Computed values

Formula	System	Functional	Remark	Result
SiO2(0001) (α-quartz, 9.7 geminal SiOH/nm²)	etch step (*O)2SiCl2 + HCl(g) + H2O(g) → (*O)SiCl3 + *OH + H2O(g) (HCl breaking the Si-O back bond, with H2O as the proton's relay), simulation box with 1.44 nm² in-plane area	RPBE//r2SCAN+rVV10	r2SCAN+rVV10 missed its lab check on barriers; a lower path may exist; a proton is already shared or passed in the adsorbed state	activation energy from the adsorbed state 2.77 eV
Si(111), with one H on each top Si atom	etch step (*Si)3SiH + NF2(g) → (*Si)3Si• + NHF2(g) (NF2• taking H), 1.15 nm² cell	HSE06-D3(BJ)//r2SCAN+rVV10	this method missed its lab check on barriers; semilocal DFT tends to lower or remove radicals' barriers	activation energy from the adsorbed state 0.51 eV; transition-state energy relative to the separated reactants 0.42 eV; activation energy of the reverse reaction starting from the adsorbed products 0.49 eV; overall activation energy (maximum energy rise from any state to any later state, desorption included) 0.51 eV
NH2/NH-terminated β-Si3N4(10-10) (4.5 NH2/nm², 4.5 NH/nm²)	etch step (*N)3Si(NH2) + HF(g) + NH3(g) → (*N)3SiF + NH3(g) + NH3(g) (HF replacing NH2, with NH3 as the proton's relay), simulation box with 1.32 nm² in-plane area	RPBE//r2SCAN+rVV10	r2SCAN+rVV10 missed its lab check on barriers	reaction barrier relative to the initial structure of the pathway 0.78 eV